Simulation summary

Q: What does PBEsol on rescaled r²SCAN geometries give for the Mo-H pair (Mo on Ru's site and interstitial H) in Ru (P63/mmc) (96-site supercell, 3.57 Å apart, sharing 2 host neighbours, H beside 6 Ru) (remark: not checked against measurements)?
A: The E_bind (> 0 attractive, < 0 repulsive) is 0.017 eV.